First-principles data

- pristine RuAl(110), surface Al atom (bonded to 6 Ru and 2 Al, and to Cl and Mo of the adsorbate; level with the adsorbate-free surface's top heavy atom) beside reacted MoCl5 (split into Cl4Mo (on Al and Ru) and Cl (on Al and Ru)), surface coverage 1.00 nm⁻²: r2SCAN+rVV10 (remark: other products may be lower) minimum bond distance r_min(Al–Ru) 2.52 angstrom, largest bond length d(Al–Ru) 2.65 angstrom, length of the shortest aluminum–aluminum bond 2.92 angstrom, largest bond length d(Al–Al) 2.94 angstrom, Al–Cl bond length to the adsorbate 2.62 angstrom, Al–Mo bond length to the adsorbate 3.13 angstrom